First-principles data

We ran DFT-HSE06 on a near-interface oxygen vacancy in the a-HfO₂/a-SiO₂ stack with 2 La substituted for 2 Hf next to the vacancy (2.7 Å into the a-HfO₂ from interface 1) (remark: one site in one model; includes a wider rearrangement of the stack; a lower structure may be missing; a hybrid's energy for a metal is a doubtful reference; not checked against measurements) and found that its passivation reaction energy (negative if exothermic) exchanging atoms with double hcp La and hcp Hf (Fermi level at mid-gap of amorphous HfO2) is -0.40 eV.